Relaxed structures from a DFT study of atomic H adsorbed on Rh(111) precovered with 2.5 Me-amd per nm²

They can include metastable forms and reference structures, such as a clean host or a free molecule. Learned potentials proposed many of the starting structures, and made any amorphous part.

A slab (C16H37N8Rh100), relaxed in rev-vdW-DF2 with the first 50 atoms held:
161
Lattice="13.4753 0 0 -6.7377 11.67 0 0 0 25" pbc="T T F"
Rh 0 1.556 6
Rh 2.695 1.556 6
Rh 5.39 1.556 6
Rh 8.085 1.556 6
Rh 10.78 1.556 6
Rh -1.347 3.89 6
Rh 1.348 3.89 6
Rh 4.043 3.89 6
Rh 6.738 3.89 6
Rh 9.433 3.89 6
Rh -2.695 6.224 6
Rh 0 6.224 6
Rh 2.695 6.224 6
Rh 5.39 6.224 6
Rh 8.085 6.224 6
Rh -4.043 8.558 6
Rh -1.347 8.558 6
Rh 1.348 8.558 6
Rh 4.043 8.558 6
Rh 6.738 8.558 6
Rh -5.39 10.892 6
Rh -2.695 10.892 6
Rh 0 10.892 6
Rh 2.695 10.892 6
Rh 5.39 10.892 6
Rh 1.348 0.778 8.2
Rh 4.043 0.778 8.2
Rh 6.738 0.778 8.2
Rh 9.433 0.778 8.2
Rh 12.128 0.778 8.2
Rh 0 3.112 8.2
Rh 2.695 3.112 8.2
Rh 5.39 3.112 8.2
Rh 8.085 3.112 8.2
Rh 10.78 3.112 8.2
Rh -1.347 5.446 8.2
Rh 1.348 5.446 8.2
Rh 4.043 5.446 8.2
Rh 6.738 5.446 8.2
Rh 9.433 5.446 8.2
Rh -2.695 7.78 8.2
Rh 0 7.78 8.2
Rh 2.695 7.78 8.2
Rh 5.39 7.78 8.2
Rh 8.085 7.78 8.2
Rh -4.043 10.114 8.2
Rh -1.347 10.114 8.2
Rh 1.348 10.114 8.2
Rh 4.043 10.114 8.2
Rh 6.738 10.114 8.2
Rh 2.693 -0.001 10.344
Rh 8.087 0 10.345
Rh -2.693 4.67 10.341
Rh 0 0.013 10.376
Rh 5.388 0.012 10.374
Rh 10.779 0.015 10.381
Rh -1.345 2.336 10.375
Rh 1.335 2.331 10.372
Rh 4.041 2.332 10.376
Rh 6.728 2.33 10.378
Rh 9.445 2.33 10.372
Rh 0.004 4.683 10.374
Rh 2.706 4.658 10.371
Rh 5.378 4.663 10.375
Rh 8.08 4.677 10.376
Rh -4.04 7.002 10.37
Rh -1.334 6.995 10.368
Rh 1.351 7 10.375
Rh 4.045 7.001 10.351
Rh 6.753 6.99 10.382
Rh -5.377 9.324 10.381
Rh -2.699 9.324 10.377
Rh 0.012 9.33 10.374
Rh 2.685 9.326 10.383
Rh 5.395 9.34 10.36
Rh 2.678 1.54 12.503
Rh 8.091 1.553 12.508
Rh -1.349 3.911 12.506
Rh 1.345 3.888 12.501
Rh 6.764 3.897 12.506
Rh 9.444 3.894 12.503
Rh -2.681 6.213 12.499
Rh 2.705 6.211 12.501
Rh 5.386 6.205 12.537
Rh -1.36 8.574 12.505
Rh 4.028 8.565 12.544
Rh 6.733 8.587 12.546
Rh -5.394 10.89 12.513
Rh -2.705 10.897 12.506
Rh -0.002 10.898 12.507
Rh 2.691 10.894 12.515
Rh 5.383 10.874 12.518
Rh -0.005 1.549 12.638
Rh 4.05 3.881 12.642
Rh -0.001 6.231 12.644
Rh 8.103 6.226 12.644
Rh -4.046 8.556 12.64
Rh 1.336 8.554 12.65
Rh 5.391 1.563 12.653
Rh 10.793 1.556 12.654
H 5.376 7.773 13.541
N -0.149 1.544 14.679
N 10.995 1.614 14.694
N 5.293 1.722 14.696
N 4.121 3.739 14.685
N 0.051 6.38 14.686
N 8.241 6.351 14.68
N -4.046 8.357 14.676
N 1.246 8.384 14.688
H 1.932 1.752 14.79
H 8.943 1.982 14.809
H -1.302 4.787 14.795
H 6.852 4.798 14.823
H 2.794 5.35 14.792
H -3.285 10.296 14.833
H 2.035 10.313 14.816
H -0.652 11.46 14.814
C 12.164 1.51 15.337
C 4.765 2.768 15.341
C 0.717 7.34 15.337
C 8.948 7.288 15.319
C 1.092 1.452 15.441
C -3.334 9.375 15.439
C 5.898 0.649 15.48
C 9.769 1.693 15.481
C 3.499 4.814 15.451
C -0.592 5.318 15.453
C 7.605 5.294 15.458
C 1.906 9.428 15.463
H -2.29 9.076 15.66
H 1.295 0.42 15.787
H 8.326 4.518 15.779
H 0.136 4.567 15.818
H 4.236 5.557 15.811
H 2.917 9.124 15.798
H 9.499 0.724 15.941
H 6.87 0.942 15.919
H 5.231 0.301 16.29
H 1.095 2.132 16.314
H 9.835 2.461 16.275
H 2.921 4.43 16.312
H -1.169 5.712 16.31
H 7.082 5.693 16.346
H 1.309 9.74 16.34
H -3.85 9.626 16.383
C 12.18 1.347 16.843
C 4.903 2.858 16.847
C 9.223 7.13 16.8
C 0.888 7.247 16.84
H 12.986 0.669 17.149
H 9.209 6.075 17.093
H -3.268 7.539 17.056
H 1.865 7.642 17.143
H 11.236 0.937 17.214
H 5.812 2.354 17.193
H 4.951 3.903 17.175
H 0.82 6.211 17.185
H -1.126 2.314 17.347
H 4.045 2.387 17.357
H 8.472 7.66 17.411
H 0.115 7.831 17.369

A slab (C16H37N8Rh100), relaxed in rev-vdW-DF2 with the first 50 atoms held:
161
Lattice="13.4753 0 0 -6.7377 11.67 0 0 0 25" pbc="T T F"
Rh 0 1.556 6
Rh 2.695 1.556 6
Rh 5.39 1.556 6
Rh 8.085 1.556 6
Rh 10.78 1.556 6
Rh -1.347 3.89 6
Rh 1.348 3.89 6
Rh 4.043 3.89 6
Rh 6.738 3.89 6
Rh 9.433 3.89 6
Rh -2.695 6.224 6
Rh 0 6.224 6
Rh 2.695 6.224 6
Rh 5.39 6.224 6
Rh 8.085 6.224 6
Rh -4.043 8.558 6
Rh -1.347 8.558 6
Rh 1.348 8.558 6
Rh 4.043 8.558 6
Rh 6.738 8.558 6
Rh -5.39 10.892 6
Rh -2.695 10.892 6
Rh 0 10.892 6
Rh 2.695 10.892 6
Rh 5.39 10.892 6
Rh 1.348 0.778 8.2
Rh 4.043 0.778 8.2
Rh 6.738 0.778 8.2
Rh 9.433 0.778 8.2
Rh 12.128 0.778 8.2
Rh 0 3.112 8.2
Rh 2.695 3.112 8.2
Rh 5.39 3.112 8.2
Rh 8.085 3.112 8.2
Rh 10.78 3.112 8.2
Rh -1.347 5.446 8.2
Rh 1.348 5.446 8.2
Rh 4.043 5.446 8.2
Rh 6.738 5.446 8.2
Rh 9.433 5.446 8.2
Rh -2.695 7.78 8.2
Rh 0 7.78 8.2
Rh 2.695 7.78 8.2
Rh 5.39 7.78 8.2
Rh 8.085 7.78 8.2
Rh -4.043 10.114 8.2
Rh -1.347 10.114 8.2
Rh 1.348 10.114 8.2
Rh 4.043 10.114 8.2
Rh 6.738 10.114 8.2
Rh 4.043 2.336 10.345
Rh 10.78 4.666 10.341
Rh 0.001 9.335 10.345
Rh 2.696 0.003 10.372
Rh 1.343 2.349 10.376
Rh 6.745 2.343 10.378
Rh 9.446 2.326 10.368
Rh 12.116 2.322 10.375
Rh -0.001 4.664 10.371
Rh 2.683 4.662 10.376
Rh 5.407 4.662 10.38
Rh 8.087 4.666 10.37
Rh -1.337 6.992 10.374
Rh 1.334 6.995 10.38
Rh 4.041 6.995 10.36
Rh 6.755 6.995 10.38
Rh 9.423 7.002 10.378
Rh -5.391 9.349 10.374
Rh -2.697 9.346 10.377
Rh 2.699 9.35 10.38
Rh 5.392 9.334 10.35
Rh -6.722 11.666 10.374
Rh -1.362 11.665 10.378
Rh 1.359 11.663 10.375
Rh 4.045 11.668 10.374
Rh -0.001 1.56 12.507
Rh 2.7 1.578 12.502
Rh 5.381 1.562 12.509
Rh 8.064 1.559 12.506
Rh -1.365 3.881 12.504
Rh 4.043 3.895 12.511
Rh 9.449 3.885 12.499
Rh -2.693 6.212 12.507
Rh 2.707 6.24 12.518
Rh 5.363 6.213 12.544
Rh -4.036 8.532 12.506
Rh -1.343 8.553 12.507
Rh 1.345 8.561 12.512
Rh 4.029 8.568 12.541
Rh 6.751 8.571 12.532
Rh -0.006 10.891 12.508
Rh 5.407 10.892 12.501
Rh 10.773 1.554 12.645
Rh 1.35 3.897 12.641
Rh 6.738 3.896 12.64
Rh 8.092 6.21 12.644
Rh -5.383 10.893 12.642
Rh 0.005 6.217 12.652
Rh -2.7 10.889 12.654
Rh 2.693 10.904 12.65
H 5.385 7.793 13.539
N 10.647 1.44 14.687
N 1.283 4.037 14.683
N 6.898 4.01 14.677
N 0.068 6.028 14.69
N 8.029 6.048 14.68
N -5.232 10.893 14.687
N -2.897 10.886 14.697
N 2.815 11.049 14.689
H 2.605 2.415 14.767
H 5.616 2.367 14.819
H 11.302 3.425 14.79
H -0.835 7.91 14.805
H 8.673 8.034 14.808
H 1.606 9.348 14.814
H 6.167 10.645 14.769
H -0.821 10.662 14.812
C 10.167 0.375 15.338
C 0.631 5.002 15.338
C 7.559 4.976 15.323
C -4.068 10.94 15.344
C 6.359 2.893 15.443
C 11.197 2.551 15.457
C 1.971 3.005 15.452
C -0.578 7.073 15.475
C 8.593 7.146 15.457
C 2.272 9.939 15.465
C -1.671 10.855 15.488
C 7.001 10.881 15.452
H 7.141 2.154 15.709
H -3.864 6.918 15.827
H 3.064 9.253 15.821
H 0.043 0.197 15.906
H -1.271 2.325 15.857
H 1.265 2.297 15.929
H -1.524 6.727 15.936
H 5.266 0.149 15.993
H 2.634 3.433 16.227
H -1.685 10.052 16.248
H 7.003 10.11 16.243
H 10.536 2.851 16.291
H 7.949 7.419 16.313
H 0.083 7.468 16.269
H 1.675 10.286 16.328
H 5.844 3.227 16.362
C 10.32 0.282 16.842
C 7.785 4.845 16.815
C 0.524 4.947 16.847
C -4.062 11.045 16.855
H 7.924 3.794 17.096
H 8.676 5.399 17.129
H 3.776 10.916 17.147
H 3.505 0.003 17.2
H 11.149 0.9 17.2
H 0.66 3.93 17.226
H -0.458 5.305 17.182
H -4.994 11.476 17.234
H 1.287 5.589 17.319
H -3.937 10.051 17.319
H 9.403 0.612 17.359
H 6.927 5.233 17.388

A slab (C16H37N8Rh100), relaxed in rev-vdW-DF2 with the first 50 atoms held:
161
Lattice="13.4753 0 0 -6.7377 11.67 0 0 0 25" pbc="T T F"
Rh 0 1.556 6
Rh 2.695 1.556 6
Rh 5.39 1.556 6
Rh 8.085 1.556 6
Rh 10.78 1.556 6
Rh -1.347 3.89 6
Rh 1.348 3.89 6
Rh 4.043 3.89 6
Rh 6.738 3.89 6
Rh 9.433 3.89 6
Rh -2.695 6.224 6
Rh 0 6.224 6
Rh 2.695 6.224 6
Rh 5.39 6.224 6
Rh 8.085 6.224 6
Rh -4.043 8.558 6
Rh -1.347 8.558 6
Rh 1.348 8.558 6
Rh 4.043 8.558 6
Rh 6.738 8.558 6
Rh -5.39 10.892 6
Rh -2.695 10.892 6
Rh 0 10.892 6
Rh 2.695 10.892 6
Rh 5.39 10.892 6
Rh 1.348 0.778 8.2
Rh 4.043 0.778 8.2
Rh 6.738 0.778 8.2
Rh 9.433 0.778 8.2
Rh 12.128 0.778 8.2
Rh 0 3.112 8.2
Rh 2.695 3.112 8.2
Rh 5.39 3.112 8.2
Rh 8.085 3.112 8.2
Rh 10.78 3.112 8.2
Rh -1.347 5.446 8.2
Rh 1.348 5.446 8.2
Rh 4.043 5.446 8.2
Rh 6.738 5.446 8.2
Rh 9.433 5.446 8.2
Rh -2.695 7.78 8.2
Rh 0 7.78 8.2
Rh 2.695 7.78 8.2
Rh 5.39 7.78 8.2
Rh 8.085 7.78 8.2
Rh -4.043 10.114 8.2
Rh -1.347 10.114 8.2
Rh 1.348 10.114 8.2
Rh 4.043 10.114 8.2
Rh 6.738 10.114 8.2
Rh 1.346 2.328 10.344
Rh 9.433 2.333 10.342
Rh 0 9.333 10.344
Rh 10.782 0.003 10.372
Rh -1.349 2.349 10.374
Rh 4.044 2.349 10.371
Rh 6.735 2.343 10.374
Rh -2.684 4.662 10.372
Rh 0.003 4.667 10.373
Rh 2.708 4.661 10.374
Rh 5.391 4.671 10.377
Rh 8.07 4.663 10.379
Rh -4.037 7.01 10.378
Rh -1.334 6.995 10.37
Rh 1.336 6.989 10.38
Rh 4.041 7.008 10.359
Rh 6.735 7.002 10.352
Rh -5.379 9.324 10.376
Rh -2.696 9.332 10.372
Rh 2.698 9.35 10.385
Rh 5.392 9.351 10.383
Rh -4.03 11.66 10.37
Rh -1.361 11.667 10.379
Rh 1.361 11.663 10.373
Rh 6.726 11.659 10.379
Rh 5.395 1.528 12.506
Rh 0.01 1.564 12.511
Rh 2.683 1.555 12.509
Rh 8.089 1.555 12.504
Rh 10.774 1.582 12.502
Rh 1.361 3.872 12.501
Rh 9.429 3.891 12.508
Rh -2.711 6.229 12.505
Rh 2.691 6.222 12.514
Rh 5.39 6.219 12.542
Rh 8.086 6.223 12.514
Rh 4.015 8.537 12.546
Rh -1.331 8.557 12.501
Rh 1.347 8.553 12.513
Rh 6.756 8.56 12.534
Rh -5.408 10.913 12.505
Rh 0.003 10.884 12.507
Rh -1.346 3.902 12.649
Rh 4.049 3.881 12.637
Rh 6.735 3.877 12.645
Rh -0.006 6.224 12.649
Rh -4.039 8.564 12.642
Rh -2.701 10.889 12.65
Rh 2.703 10.895 12.646
Rh 5.384 10.906 12.639
H 5.402 7.773 13.544
N 6.544 3.821 14.686
N 4.212 3.896 14.678
N -1.231 4.031 14.687
N -0.165 6.106 14.689
N -3.888 8.68 14.681
N -2.83 10.758 14.688
N 5.223 10.893 14.68
N 2.891 10.963 14.684
H 4.507 1.089 14.807
H 11.074 2.301 14.806
H 8.595 3.433 14.798
H 2.134 3.679 14.803
H 8.367 6.988 14.818
H 0.416 8.11 14.794
H 7.255 10.405 14.777
H 0.815 10.763 14.814
C 5.378 3.937 15.331
C -0.634 5.036 15.339
C -3.276 9.674 15.332
C 4.062 11.002 15.332
C 2.975 3.991 15.445
C 9.086 7.543 15.445
C 6.458 10.771 15.447
C 4.415 0.212 15.469
C 11.719 2.912 15.461
C 7.773 3.732 15.469
C 0.341 7.236 15.462
C 1.661 11.045 15.464
H -3.58 6.835 15.716
H 8.2 0.404 15.824
H -0.95 2.25 15.831
H 2.771 5.03 15.77
H 5.418 0.013 15.893
H 0.061 0.073 15.855
H 8.056 4.703 15.919
H 1.356 7.05 15.865
H 3.726 0.489 16.29
H 7.703 2.972 16.269
H 11.106 3.246 16.318
H 2.978 3.328 16.329
H -0.334 7.511 16.293
H 6.365 10.041 16.272
H 1.666 10.355 16.327
H 8.553 7.855 16.36
C 5.37 4.115 16.835
C -0.487 4.946 16.844
C -3.082 9.564 16.831
C 4.061 11.18 16.836
H 10.004 0.203 17.141
H -0.268 3.914 17.148
H 4.559 4.787 17.142
H -2.882 8.525 17.12
H 6.313 4.538 17.194
H 0.323 5.585 17.208
H -2.241 10.177 17.17
H 5.014 11.58 17.193
H 5.215 3.15 17.348
H -1.416 5.249 17.357
H -3.982 9.893 17.377
H 3.88 10.222 17.351

A slab (C16H37N8Rh100), relaxed in rev-vdW-DF2 with the first 50 atoms held:
161
Lattice="13.4753 0 0 -6.7377 11.67 0 0 0 25" pbc="T T F"
Rh 0 1.556 6
Rh 2.695 1.556 6
Rh 5.39 1.556 6
Rh 8.085 1.556 6
Rh 10.78 1.556 6
Rh -1.347 3.89 6
Rh 1.348 3.89 6
Rh 4.043 3.89 6
Rh 6.738 3.89 6
Rh 9.433 3.89 6
Rh -2.695 6.224 6
Rh 0 6.224 6
Rh 2.695 6.224 6
Rh 5.39 6.224 6
Rh 8.085 6.224 6
Rh -4.043 8.558 6
Rh -1.347 8.558 6
Rh 1.348 8.558 6
Rh 4.043 8.558 6
Rh 6.738 8.558 6
Rh -5.39 10.892 6
Rh -2.695 10.892 6
Rh 0 10.892 6
Rh 2.695 10.892 6
Rh 5.39 10.892 6
Rh 1.348 0.778 8.2
Rh 4.043 0.778 8.2
Rh 6.738 0.778 8.2
Rh 9.433 0.778 8.2
Rh 12.128 0.778 8.2
Rh 0 3.112 8.2
Rh 2.695 3.112 8.2
Rh 5.39 3.112 8.2
Rh 8.085 3.112 8.2
Rh 10.78 3.112 8.2
Rh -1.347 5.446 8.2
Rh 1.348 5.446 8.2
Rh 4.043 5.446 8.2
Rh 6.738 5.446 8.2
Rh 9.433 5.446 8.2
Rh -2.695 7.78 8.2
Rh 0 7.78 8.2
Rh 2.695 7.78 8.2
Rh 5.39 7.78 8.2
Rh 8.085 7.78 8.2
Rh -4.043 10.114 8.2
Rh -1.347 10.114 8.2
Rh 1.348 10.114 8.2
Rh 4.043 10.114 8.2
Rh 6.738 10.114 8.2
Rh 0.004 0 10.344
Rh 5.391 4.67 10.341
Rh -1.347 7.004 10.344
Rh 1.345 11.668 10.346
Rh 2.7 0.012 10.376
Rh 5.391 0.014 10.386
Rh 10.782 0.014 10.378
Rh -1.343 2.334 10.374
Rh 1.365 2.329 10.375
Rh 4.044 2.337 10.37
Rh 6.727 2.33 10.376
Rh 9.446 2.327 10.374
Rh -2.68 4.66 10.371
Rh -0.01 4.658 10.377
Rh 2.691 4.682 10.373
Rh 8.09 4.677 10.378
Rh 1.347 6.999 10.373
Rh 4.031 6.996 10.37
Rh 6.736 7 10.368
Rh 9.419 6.992 10.375
Rh -2.698 9.341 10.361
Rh 0.016 9.326 10.386
Rh 2.687 9.331 10.377
Rh 5.396 9.323 10.374
Rh 8.073 9.328 10.378
Rh 0.015 1.543 12.499
Rh 8.079 1.558 12.508
Rh 1.346 3.889 12.507
Rh 4.043 3.91 12.5
Rh 6.728 3.898 12.512
Rh 9.408 3.895 12.503
Rh -2.692 6.234 12.506
Rh -0.017 6.217 12.505
Rh 5.381 6.213 12.5
Rh -1.353 8.52 12.544
Rh -4.026 8.56 12.521
Rh 4.059 8.575 12.505
Rh -5.388 10.885 12.513
Rh -2.719 10.872 12.541
Rh 0.027 10.905 12.53
Rh 2.701 10.896 12.512
Rh 5.401 10.895 12.506
Rh 2.7 1.551 12.637
Rh -1.354 3.887 12.644
Rh 2.7 6.228 12.638
Rh 8.084 6.228 12.639
Rh 6.747 8.553 12.643
Rh 5.381 1.569 12.651
Rh 10.782 1.565 12.659
Rh 1.372 8.548 12.662
H -1.358 10.091 13.508
N 2.854 1.534 14.68
N 5.185 1.628 14.69
N 10.886 1.735 14.7
N -1.433 3.762 14.688
N 2.668 6.359 14.681
N 7.998 6.376 14.677
N 6.755 8.348 14.677
N 1.495 8.376 14.705
H 9.683 0.03 14.814
H 0.795 1.167 14.767
H 7.267 1.472 14.802
H 4.008 4.753 14.766
H 9.413 4.843 14.807
H -0.637 5.698 14.771
H 5.945 10.267 14.825
H 0.763 10.326 14.864
C 4.015 1.632 15.336
C 11.511 2.727 15.346
C 2.025 7.327 15.342
C 7.279 7.301 15.322
C 1.617 1.445 15.45
C 3.327 5.302 15.44
C 6.035 9.358 15.444
C 10.258 0.682 15.491
C 6.413 1.656 15.475
C -0.832 4.852 15.452
C 8.672 5.341 15.453
C 0.893 9.439 15.503
H 5.005 9.034 15.695
H 2.605 4.564 15.844
H 7.971 4.561 15.808
H 1.342 2.412 15.913
H 0.139 4.562 15.899
H -0.112 9.162 15.877
H 11 0.042 16.006
H 6.584 2.642 15.95
H 1.669 0.669 16.235
H 9.557 1.088 16.244
H -1.501 5.224 16.25
H 6.428 0.874 16.257
H 3.938 5.7 16.27
H 9.215 5.762 16.319
H 6.567 9.637 16.371
H 1.532 9.729 16.357
C 4.011 1.744 16.846
C 1.887 7.236 16.849
C 7.045 7.157 16.811
C 11.602 2.668 16.857
H 7.091 6.106 17.117
H 6.058 7.546 17.088
H 11.756 1.636 17.198
H 3.076 2.178 17.215
H 4.838 2.374 17.195
H -1.049 3.277 17.238
H 1.947 6.198 17.193
H 0.924 7.647 17.176
H 4.13 0.752 17.314
H 10.669 3.031 17.322
H 7.799 7.711 17.394
H 2.682 7.806 17.361
